Computed values

LaBi2 in Cmce, Zr substituting for La, 1 in 8; r²SCAN (remark: doubtful: it includes the strain energy of another functional's geometry); substitutional energy 2.0 eV
GaAlAs2 in P-4m2, tin-for-aluminum substitution, (001)-oriented, in-plane biaxial strain of +2%, 1 of 8 sites doped; SevenNet-0 (machine-learned potential); substitutional energy 1.0 eV
Zr2Ti2CN3 in R-3m, hydrogen-for-nitrogen substitution (next to 3 Ti and 3 Zr), 1 out of 12; r²SCAN; substitutional energy 2.6 eV
Si5GeN8 in Pm, Al substituting for Si (site 1 of 5), 1 in 10; MACE-MPA-0 (machine-learned potential); substitutional energy 0.9 eV
antifluorite dilithium selenide in Fm-3m, arsenic-for-selenium substitution, 1 out of 16; MS2 (remark: doubtful: it includes the strain energy of another functional's geometry); substitutional energy 3.3 eV
hcp Zn in P63/mmc, Ga substituting for Zn, 1 in 36; MACE-MPA-0 (machine-learned potential); substitutional energy 0.1 eV
TaMoS2Se2 in P-6m2, arsenic-for-selenium substitution, 1 out of 8; PET-OMat-S (machine-learned potential) (remark: doubtful: it includes the strain energy of another functional's geometry); substitutional energy 1.3 eV
PbFCl in Pmmn, selenium-for-fluorine substitution, (100)-oriented, in-plane biaxial strain of -2%, 1 of 8 sites doped; r2SCAN+rVV10 (remark: doubtful: it includes the strain energy of another functional's geometry); substitutional energy 5.9 eV